* CuCdAlS3 in Cm, (010) surface, 3.8 Å film: HISS theoretical direct band gap 3.471 eV
* B2 CoFe in Pm-3m, No. 221, point defect Os_Fe, 1 out of 16: DFT-r2SCAN DOS within ~0.4 eV of E_F 0.472 states/eV per atom, DOS spin polarization near E_F -35.66 %, total magnetic moment per cell 75.9 μ_B, largest atomic spin magnetic moment 3.122 μ_B
* HfZrTi3N5 in R3m, No. 160: DFT (LDA) DOS within ~0.4 eV of E_F 0.386 states/eV per atom
* TaTiCu3Ga in Amm2: optB86b-vdW DOS within ~0.4 eV of E_F 0.938 states/eV per atom